PBE+D3(BJ) gives Nb2S3Se [P-3m1] (P-3m1 order with 5% unlike pairs) a volume per atom of 19.4 Å^3/atom. PET-OMat-S+D3(BJ) (machine-learned potential) gives rhombohedral B2 In1 S6 Sc1 [R3̄, rhombohedral] a single-crystal elastic constant C44 of 30.78 GPa, a VRH Poisson's ratio of 0.312, a longitudinal wave velocity of the polycrystalline aggregate of 6.033 km/s, a transverse sound velocity vt of the polycrystalline aggregate of 3.154 km/s and a Debye temperature derived from elastic moduli of 393.7 K. EAM (force field) gives L10 NiFe (+0.5% (001) biaxial strain) a min. optical phonon freq. at Γ (imag. as negative) of 381.9 1/cm. r2SCAN gives orthorhombic Hf1 O8 Si1 Ti2 [Pmmm, orthorhombic] (pressure: 5 GPa) a lattice parameter a of 2.947 Å, a unit-cell parameter b of 6.414 Å, a c-axis lattice parameter of 6.459 Å, a density of 5.852 g cm⁻³, an average nearest-neighbor distance ⟨dNN⟩ of 1.890 Å and a smallest first-neighbour distance of titanium of 1.885 Å. PBEsol gives trigonal B3 N1 P2 [P3m1, trigonal] a formation energy per atom of -0.31 eV/atom. PBE predicts that cubic Mn16 Rh7 V6 [Fm3̄m, cubic] has a magnetic moment per atom of 1.31 μB per atom. PBE gives monoclinic ordered PtSi₀.₂₅Ge₀.₇₅ [Pm, monoclinic] a density of 11.59 g cm⁻³, an average nearest-neighbor distance ⟨dNN⟩ of 2.450 Å, a lattice parameter a of 5.525 Å, a unit-cell parameter b of 3.777 Å, a c-axis lattice parameter of 7.133 Å and a lattice angle β of the conventional cell of 99.01 degrees. LDA gives Sn3SSeTe [P3m1] a single-crystal elastic constant C44 of 56.35 GPa, a VRH Poisson's ratio of 0.263, a longitudinal wave velocity of the polycrystalline aggregate of 4.129 km/s, a transverse sound velocity vt of the polycrystalline aggregate of 2.340 km/s and a Debye temperature derived from elastic moduli of 259.4 K. PBEsol predicts that tetragonal Li2 Se4 Sn1 Zn1 [I4̄, tetragonal] has a calculated Eg^dir of 1.421 eV. Experimentally, Li2 Se4 Sn1 Zn1 (monoclinic, Pc) has a band gap of 1.87 eV. PBEsol predicts that a sheet of HfNbSe2Te2 has an average nearest-neighbor distance ⟨dNN⟩ of 2.671 Å, a thickness d from the bottommost to the topmost atom of 3.466 Å, a lattice parameter a of 3.640 Å, a unit-cell parameter b of 6.314 Å and a ⟨dNN⟩ (Nb site, 6-fold coordination) of 2.704 Å. PET-OMAD-S (machine-learned potential) gives monoclinic Ge2 Ni1 Pd1 [P2₁/m, monoclinic] (+3% (001) biaxial strain) a volume per atom of 14.8 Å^3/atom. LDA predicts that tetragonal ordered Cd₀.₈Hg₀.₂Se [I4̄m2, tetragonal] has a calculated band gap Eg of 0.21 eV.